Formula & Space group & System & Functional & Remark & Result \\
\hline
Sn$_{0.857}$W$_{0.143}$S$_2$ & P$\bar{3}$m1, No. 164 & random solid solution & r²SCAN+rVV10 & - & mean sizes of spin moments in atomic spheres (W) 0.34 μB \\
SrMo0.75Ge0.25O3 & P4/mmm & random alloy & r²SCAN+U & - & mean sizes of spin moments in atomic spheres (Mo) 1.02 μB \\
Cr$_{1.25}$Ta$_{3.75}$Si$_3$ & I4/mcm, No. 140 & random solid solution & DFT (r2SCAN) & - & mean sizes of spin moments in atomic spheres (Cr) 2.16 μB \\
Pt$_{0.857}$Mo$_{0.143}$S$_2$ & P$\bar{3}$m1, No. 164 & random solid solution & r²SCAN+rVV10 & - & mean sizes of spin moments in atomic spheres (Mo) 0.80 μB \\
Ti$_{0.875}$Ir$_{0.125}$O$_2$ & Pbca, No. 61 & random solid solution & DFT (r2SCAN) & - & mean sizes of spin moments in atomic spheres (Ir) 0.42 μB \\
In$_{0.875}$Mo$_{0.125}$P & F$\bar{4}$3m, No. 216 & random solid solution & r²SCAN+rVV10 & - & mean sizes of spin moments in atomic spheres (Mo) 0.99 μB \\
Ba1.8Sr0.2CuO3 & Immm & random alloy & DFT (r2SCAN) & - & mean sizes of spin moments in atomic spheres (Cu) 0.42 μB \\
Mo$_{0.75}$Hf$_{0.25}$Se$_2$ & R3m, No. 160 & random solid solution & r²SCAN+rVV10 & - & mean sizes of spin moments in atomic spheres (Mo) 0.11 μB \\
Ni$_{0.75}$Co$_{0.25}$Ta$_2$O$_6$ & P4$_2$/mnm, No. 136 & random solid solution & r²SCAN+U & - & mean sizes of spin moments in atomic spheres (Ni) 1.71 μB; mean sizes of spin moments in atomic spheres (Co) 2.62 μB \\
Si0.633Tc0.367C & F-43m & random alloy & DFT (r2SCAN) & - & mean sizes of spin moments in atomic spheres (Tc) 0.20 μB \\
Gd$_{1.25}$Y$_{0.75}$WO$_6$ & P2$_1$2$_1$2$_1$, No. 19 & random solid solution & DFT (r2SCAN) & - & mean sizes of spin moments in atomic spheres (Gd) 6.86 μB \\
Nb$_{1.75}$Fe$_{0.25}$O$_5$ & C2/c, No. 15 & random solid solution & DFT (r2SCAN) & - & mean sizes of spin moments in atomic spheres (Fe) 1.94 μB \\
Ta$_{0.5}$Mn$_{0.5}$B$_2$ & P6/mmm, No. 191 & random solid solution & DFT (r2SCAN) & - & mean sizes of spin moments in atomic spheres (Mn) 3.29 μB \\
V$_{0.5}$Ru$_{0.5}$O$_2$ & Pmma, No. 51 & random solid solution & r²SCAN+U & - & mean sizes of spin moments in atomic spheres (Ru) 0.93 μB; mean sizes of spin moments in atomic spheres (V) 0.87 μB \\
In0.938Mo0.062N & P63mc & random alloy & DFT (r2SCAN) & - & mean sizes of spin moments in atomic spheres (Mo) 0.95 μB \\
Nb$_{0.75}$W$_{0.25}$S$_2$ & R3m, No. 160 & random solid solution & r²SCAN+rVV10 & The cell didn't keep the structure that is given, since the atoms of one kind of site moved 0.49 Å together, its atoms lie 0.40 Å (rms) from their sites and it was strained by 18%, so its values are those of a distorted form & mean sizes of spin moments in atomic spheres (Nb) 0.18 μB; mean sizes of spin moments in atomic spheres (W) 0.05 μB \\
Mo$_{0.75}$Cr$_{2.25}$Ge & Pm$\bar{3}$n, No. 223 & random solid solution & DFT (r2SCAN) & - & mean sizes of spin moments in atomic spheres (Cr) 1.98 μB; mean sizes of spin moments in atomic spheres (Mo) 0.26 μB \\
La$_2$NiPt$_{0.25}$Mn$_{0.75}$O$_6$ & P2$_1$/c, No. 14 & random solid solution & r²SCAN+U & - & mean sizes of spin moments in atomic spheres (Ni) 1.65 μB; mean sizes of spin moments in atomic spheres (Mn) 2.74 μB; mean sizes of spin moments in atomic spheres (Pt) 0.06 μB \\
Mn3Ni0.75Cu0.25N & Pm-3m & random alloy & DFT (r2SCAN) & - & mean sizes of spin moments in atomic spheres (Mn) 3.05 μB; mean sizes of spin moments in atomic spheres (Ni) 0.46 μB \\
Ga$_{0.875}$Fe$_{0.125}$As & F$\bar{4}$3m, No. 216 & random solid solution & DFT (r2SCAN) & HSE06's gap comes out narrower than the semilocal one, so one of them is wrong & mean sizes of spin moments in atomic spheres (Fe) 3.44 μB \\
Ni$_{0.125}$Cu$_{0.875}$WO$_4$ & P2/c, No. 13 & random solid solution & r²SCAN+U & The cell didn't keep the structure that is given, since it was strained by 6%, so its values are those of a distorted form & mean sizes of spin moments in atomic spheres (Cu) 0.69 μB; mean sizes of spin moments in atomic spheres (Ni) 1.69 μB \\
CoCrB & I4/mcm, No. 140 & random solid solution & DFT (r2SCAN) & - & mean sizes of spin moments in atomic spheres (Cr) 1.14 μB; mean sizes of spin moments in atomic spheres (Co) 1.12 μB \\
CaV$_{0.25}$Mn$_{0.75}$O$_3$ & Pnma, No. 62 & random solid solution & r²SCAN+U & - & mean sizes of spin moments in atomic spheres (Mn) 2.66 μB; mean sizes of spin moments in atomic spheres (V) 0.25 μB \\
ZnCr$_{0.5}$Fe$_{1.5}$O$_4$ & Fd$\bar{3}$m, No. 227 & random solid solution & r²SCAN+U & - & mean sizes of spin moments in atomic spheres (Fe) 4.01 μB; mean sizes of spin moments in atomic spheres (Cr) 2.44 μB; mean sizes of spin moments in atomic spheres (O) 0.15 μB \\